Calculated properties

compound & symmetry & case & theory & remark & energy relative to the R3m order with 43% unlike pairs [meV/atom] \\
\hline
Ga3Al4P7 & R3m & R3m order with 14% unlike pairs & revPBE+D3(BJ) & doubtful: it includes the strain energy of another functional's geometry & -0.792 \\
Al7P4As3 & R3m & R3m order with 29% unlike pairs & DFT (PBE) & - & -0.052 \\